Ga₃Y₄Ag (space group P4/mmm); PBEsol; average volume per atom: 22.3 Å³/atom
MgCa₂O₃ (space group Immm); r2SCAN; unit-cell edge length a: 3.237 Å; b lattice parameter: 4.675 Å; lattice constant c: 9.793 Å; density: 3.417 g/cm³; average distance from each atom to its closest neighbor: 2.243 Å; minimum first-shell distance around O: 2.195 Å
CuRuAl₂ (space group Fm3̄m), fixed Ti₂RuCu cell; r2SCAN; frequency of the lowest Γ-point optical mode (negative values denote imaginary frequencies): 119.3 1/cm; electron-phonon coupling constant λ: 0.443; mean free path of electrons at 300 K: 7.449 nm
In4GaP2Sb3 (space group R3m); r2SCAN; frequency of the lowest Γ-point optical mode (negative values denote imaginary frequencies): 28.06 1/cm
GaNi₂Nb (space group Immm); HSE06; average volume per atom: 13.0 Å³/atom
In2ScAl2N5 (space group R3m); r2SCAN (remark: without LO-TO splitting); highest optical phonon frequency at Γ: 814 1/cm
NaHSe (space group P2₁/m); LDA (VWN); theoretical bandgap energy: 2.19 eV
Cd₃Se₂Te (space group I4̄m2); PBEsol; average volume per atom: 30.2 Å³/atom
PbTi₅ (space group Cmmm); HSE06; frequency of the lowest Γ-point optical mode (negative values denote imaginary frequencies): 116.1 1/cm
L21 AlRu₂Ta; LDA; average volume per atom: 14.1 Å³/atom
GaCd₂AgSe₄ (space group I4̄2m); PET-OMat-S+D3(BJ) (machine-learned potential); C44: 20.77 GPa; Poisson's ratio (Voigt–Reuss–Hill average): 0.370; polycrystalline longitudinal sound velocity: 3.599 km/s; v_t (polycrystal): 1.637 km/s; Debye characteristic temperature from elastic data: 183.9 K
Zn₂AgPt (space group Fm3̄m); HSE06 (remark: without LO-TO splitting); highest optical phonon frequency at Γ: 167 1/cm
PtRuMoNb (space group Ama2); r2SCAN; average volume per atom: 15.6 Å³/atom
In6NP4As (space group R3), +2% biaxial strain in the (0001) plane, other dimensions held; HSE06; theoretical minimum direct band gap: 0.330 eV
Fe3RuPt4 (space group I4/mmm); r2SCAN (remark: not the ground state); average volume per atom: 14.1 Å³/atom
GaAlAsN (space group P3m1); PBEsol; C13: 58.58 GPa; C33: 221.2 GPa; C44: 40.24 GPa; Poisson's ratio (Voigt–Reuss–Hill average): 0.335; empirically predicted hardness H_V: 5.368 GPa; polycrystalline longitudinal sound velocity: 5.540 km/s